Simulation summary

rSCAN run on Ge3Si7 (space group R3m, #160) finished: hole effective mass mh* harmonically averaged over directions = 0.186 m_e
DFT-HSE06 run on CoZn3Te4 (space group P-42m, #111) finished: hole effective mass mh* harmonically averaged over directions = 0.362 m_e, largest on-site spin moment = 2.596 μ_B
WC run on Zn6SeTe5 (space group P-4m2, #115) finished: hole effective mass mh* harmonically averaged over directions = 0.198 m_e
DFT-r2SCAN run on CaPbTe2 (space group P4/mmm, #123) finished: hole effective mass mh* harmonically averaged over directions = 0.143 m_e
AK13 run on Hg2SSe (space group I-42d) (remark: doubtful: the gap is so narrow that the bands may be inverted) finished: hole effective mass mh* harmonically averaged over directions = 0.094 m_e
WC run on CdIn4P4Se (space group R3m) finished: hole effective mass mh* harmonically averaged over directions = 0.128 m_e
DFT-r2SCAN run on Ga5PAs3Sb (space group Imm2, #44) (remark: doubtful) finished: hole effective mass mh* harmonically averaged over directions = 0.124 m_e
DFT-r2SCAN run on CsAgZnTe2 (space group I-4m2, #119) finished: hole effective mass mh* harmonically averaged over directions = 0.454 m_e
DFT-PBEsol run on CsRb2InCl4 (space group P2/m, #10) (remark: doubtful) finished: hole effective mass mh* harmonically averaged over directions = 2.085 m_e
LDA (VWN) run on LaNiSb (space group F-43m) finished: hole effective mass mh* harmonically averaged over directions = 0.254 m_e
GAM run on SnGeSi4 (space group I-4m2, #119) finished: hole effective mass mh* harmonically averaged over directions = 0.169 m_e, VRH shear modulus G = 56.02 GPa, Young's modulus (Voigt–Reuss–Hill average) = 134.6 GPa, elastic constant C11 = 157.5 GPa, elastic constant C12 = 21.22 GPa
TASK run on HgPb3S3Se (space group R3m, #160) finished: hole effective mass mh* harmonically averaged over directions = 0.516 m_e